First-principles data

## interstitial H near the interface of SiO2 on Si(001) under 1.5% biaxial tension, 8.2 Å into the Si from interface 1, bonded to 2 Si at charge +1, bonded to 1 Si at charge -1
TASK results
remark: one site in one model; the same calculation in HSE06 missed its lab check
ε(+1/-1) − E$_{VBM}$, Si: 0.53 eV

## H interstitial near the interfaces of a Hf$_{0.5}$Zr$_{0.5}$O$_{2}$/SiO$_{2}$/Si(001) gate stack, interface 1 (upper (001) face of Si, against SiO$_{2}$), 6.5 Å deep in Si, 2 bonded Si neighbours when charged +1, 1 when charged -1
HSE06 results
remark: one site in one model; a metastable level; its depth differs with its charge; this method missed its lab check
ε(+1/0) − E$_{VBM}$, Si: 0.91 eV
depth of the (+1/0) transition level below the Si conduction band edge: 0.22 eV
(+1/0) charge transition level above the a-SiO$_{2}$ VBM: 4.88 eV
E$_{CBM}$(a-SiO$_{2}$) − ε(+1/0): 2.59 eV
(+1/0) charge transition level above the a-Hf$_{0.5}$Zr$_{0.5}$O$_{2}$ VBM: 4.02 eV
E$_{CBM}$(a-Hf$_{0.5}$Zr$_{0.5}$O$_{2}$) − ε(+1/0): 1.29 eV

## missing Si atom close to the HfO$_{2}$/Si(001) heterointerface, site coordinated to 4 Si in the Si layer, 8.5 Å below its upper (001) interface with HfO$_{2}$ (interface 1)
r2SCAN results
remark: one site in one model; one charge is only metastable; the defect moves or rebonds away from this site; not converged with the cell's size; the same calculation in HSE06 missed its lab check
ε(-1/-2) − E$_{VBM}$, Si: 0.80 eV

## an O vacancy near the interface of HfSiO4 on Si(001), 5.7 Å into the amorphous HfSiO4 from interface 2, the lower (001) face of Si against HfSiO4, at a site bonded to 2 Si
TASK results
remark: one site in one model; one charge is only metastable; the same calculation in HSE06 missed its lab check
ε(+1/0) − E$_{VBM}$, Si: -0.99 eV

## nitrogen vacancy near the Si$_{3}$N$_{4}$/Si(111) interface, within a-Si$_{3}$N$_{4}$, 3.6 Å beyond interface 2, first shell of 3 Si
TASK results
remark: one site in one model; one charge is only metastable; includes a wider rearrangement of the stack; the carrier is trapped on other atoms nearby; its rebonding leaves an atom further out short of a bond; not converged with the cell's size; the same calculation in HSE06 missed its lab check
ε(+2/+1) − E$_{VBM}$, Si: -1.05 eV

## a Si dangling bond (backed by two Si and one O) with B in place of the Si near the interface of Al2O3 on Si(001), 0.6 Å into the Si from interface 2, the lower (001) face of Si against Al2O3
r2SCAN results
remark: one site in one model; one charge is only metastable; the same calculation in HSE06 missed its lab check
ε(0/-1) − E$_{VBM}$, Si: 1.15 eV

## H interstitial close to the Si(001)/Si$_{4}$O$_{5}$N$_{2}$ interface, 8.2 Å into Si from interface 2, 2 Si bonds at q = +1, 1 Si bonds at q = -1
HISS results
remark: one site in one model; a metastable level in HSE06; the same calculation in HSE06 missed its lab check
ε(+1/0) − E$_{VBM}$, Si: 1.17 eV
ε(0/-1) − E$_{VBM}$, Si: 1.05 eV

## oxygen vacancy near the Si$_{2}$N$_{2}$O/Si(001) interface, within a-Si$_{2}$N$_{2}$O, 2.8 Å beyond interface 2, first shell of 2 Si
HISS results
remark: one site in one model; the same calculation in HSE06 missed its lab check
ε(+2/0) − E$_{VBM}$, Si: 0.48 eV